Simulation summary

Calculations on an O atom (bonded to 3 Ga; 3.64 Å from the defect) at interstitial H (charge +1; as a hydroxyl; nearest metals Ga at 2.2 Å, Ga at 2.3 Å, Ga at 2.6 Å, Ga at 2.9 Å and Ga at 2.9 Å) in amorphous Ga₂O₃ with DFT (r2SCAN) (remark: not checked against measurements; a learned potential made the glass; includes a lasting rearrangement of the glass; without the cell's charged background, about 0.2 eV higher per unit of positive charge; with the core hole its sign may differ) yield an initial-state O 1s binding-energy shift (relative to its element's mean in the defect-free film) of 0.63 eV and an initial-state O 1s binding-energy shift (relative to the same atom without the defect) of 0.56 eV.

With DFT (r2SCAN), we obtain for an O atom (of a hydroxyl; neighbours Ga at 1.95 Å (which has 4 O), In at 2.24 Å (6 O), In at 2.57 Å (5 O); H at 0.969 Å; 0.97 Å from the defect) at interstitial H (charge +1; as a hydroxyl; nearest metals Ga at 2.5 Å, In at 2.6 Å, In at 2.8 Å, Zn at 2.8 Å and Ga at 2.8 Å) in amorphous InGaZnO₄ (remark: not checked against measurements; a learned potential made the glass; without the cell's charged background, about 0.2 eV higher per unit of positive charge; with the core hole its sign may differ) an initial-state O 1s binding-energy shift (relative to its element's mean in the defect-free film) of 1.24 eV and an initial-state O 1s binding-energy shift (relative to the same atom without the defect) of 1.73 eV.

With DFT (r2SCAN), we obtain for an O atom (neighbours In at 2.02 Å (which has 4 O), In at 2.06 Å (6 O), In at 2.10 Å (5 O); 2.45 Å from the defect) at an O vacancy holding one H (charge +1; as H on metal; the missing O was bonded to 4 In; nearest metals In at 2.0 Å, In at 2.5 Å, In at 2.6 Å, In at 3.0 Å and In at 3.7 Å) in amorphous In₂O₃ (remark: not checked against measurements; a learned potential made the glass; without the cell's charged background, about 0.2 eV higher per unit of positive charge; with the core hole its sign may differ) an initial-state O 1s binding-energy shift (relative to its element's mean in the defect-free film) of 0.28 eV and an initial-state O 1s binding-energy shift (relative to the same atom without the defect) of 0.38 eV.

Calculations on an O atom (bonded to 2 In and 2 Zn; 3.38 Å from the defect) at interstitial H (charge -1; as H on metal; nearest metals In at 1.7 Å, In at 2.4 Å, In at 3.1 Å, Zn at 3.3 Å and Zn at 3.6 Å) in amorphous 4:2:3 indium-gallium-zinc oxide with DFT (r2SCAN) (remark: not checked against measurements; a learned potential made the glass; usually not the lowest form at this charge; without the cell's charged background, about 0.2 eV higher per unit of positive charge; with the core hole its sign may differ) yield an initial-state O 1s binding-energy shift (relative to its element's mean in the defect-free film) of -0.23 eV and an initial-state O 1s binding-energy shift (relative to the same atom without the defect) of -0.17 eV.

With DFT (r2SCAN), we obtain for an O atom (neighbours Zn at 2.08 Å (which has 4 O), In at 2.11 Å (5 O), In at 2.23 Å (6 O), In at 2.25 Å (5 O)) in amorphous indium zinc oxide with an atomic In:Zn ratio of 1:1 (defect-free quenched configuration #2) (remark: not checked against measurements; a learned potential made the glass) an initial-state O 1s binding-energy shift (relative to its element's mean in the defect-free film) of 0.41 eV.

Calculations on an O atom (bonded to 2 In, 1 Ga and 1 Zn; 3.53 Å from the defect) at an O vacancy (charge 0; the missing O was bonded to 1 In, 1 Ga and 1 Zn; nearest metals Zn at 1.7 Å, In at 1.8 Å, Ga at 2.4 Å, Zn at 2.9 Å and In at 3.2 Å) in amorphous In-Ga-Zn oxide (In:Ga:Zn = 2:1:2) with DFT (r2SCAN) (remark: not checked against measurements; a learned potential made the glass; with the core hole its sign may differ) yield an initial-state O 1s binding-energy shift (relative to its element's mean in the defect-free film) of -0.18 eV and an initial-state O 1s binding-energy shift (relative to the same atom without the defect) of -0.11 eV.

With DFT (r2SCAN), we obtain for an O atom (bonded to 2 Ga and 1 Zn; 2.13 Å from the defect) at an O vacancy holding two H (charge +2; as one H on metal and a hydroxyl; the missing O was bonded to 2 Ga and 2 Zn; nearest metals Ga at 1.8 Å, Zn at 2.6 Å, Zn at 2.9 Å, Ga at 3.0 Å and Zn at 3.1 Å) in amorphous Ga-Zn oxide (Ga:Zn = 1:1) (remark: not checked against measurements; a learned potential made the glass; without the cell's charged background, about 0.2 eV higher per unit of positive charge; with the core hole its sign may differ) an initial-state O 1s binding-energy shift (relative to its element's mean in the defect-free film) of 0.08 eV and an initial-state O 1s binding-energy shift (relative to the same atom without the defect) of 0.06 eV.

With DFT (r2SCAN), we obtain for an O atom (bonded to 1 In and 2 Ga; 3.66 Å from the defect) at an O vacancy (charge 0; the missing O was bonded to 3 In; nearest metals In at 1.8 Å, In at 2.0 Å, In at 2.0 Å, Ga at 3.2 Å and In at 3.6 Å) in amorphous In-Ga oxide (In:Ga = 1:1) (remark: not checked against measurements; a learned potential made the glass; with the core hole its sign may differ) an initial-state O 1s binding-energy shift (relative to its element's mean in the defect-free film) of -0.06 eV and an initial-state O 1s binding-energy shift (relative to the same atom without the defect) of 0.05 eV.